DFT-LDA run on 6R-CaSi2 in R-3m (remark: doubtful: it includes the strain energy of another functional's geometry) finished: ΔE_f = -0.44 eV atom⁻¹; vs experiment: formation enthalpy -151 kJ/mol (C12, 298 K)
DFT (PBEsol) run on Co2PtNi in C2/m, +2.4% biaxial strain in the (001) plane finished: volume per atom = 12.0 A^3/atom
LDA+SOC run on ordered WSe1.5Te0.5, isolated sheet, -1% in-plane biaxial strain finished: computed direct band gap = 1.137 eV
DFT-LDA run on GeSe (germanium monoselenide), isolated sheet, fixed GeS cell finished: lowest zone-centre optic mode frequency (negative when imaginary) = 67.77 cm-1